Computed values

With DD-PBE0 on HSE06 geometries, we obtain for the F-Mg pair (FO–MgZr) in monoclinic zirconia [P2_1/c, no. 14] (charge 0, spin 1/2, on the O site with 3 Zr at a mean 2.09 Å, about C1 symmetry, nucleus: Zr with 7 O at 2.05 to 2.25 Å, 2.25 Å from the atom with the most spin) (remark: this charge is never the stable one; the isotropic part lacks core polarization) a Zr-91 spin-dipolar hyperfine constant A_dip (A∥ = A_iso + 2A_dip) of 0.41 MHz.